Simulation summary

Crystal  Theory  Log10 of the forward rate constant in s⁻¹ (200 °C)  Log10 of the forward rate constant in s⁻¹ (300 °C)  Log10 of the forward rate constant in s⁻¹ (400 °C)  Log10 of the backward rate constant in s⁻¹ (300 °C, per site at unit coverages)
OH* + * → H* + O* on Ru(10-11), with * a surface site  harmonic transition-state theory on RPBE//rev-vdW-DF2  6.8  7.8  8.6  2.0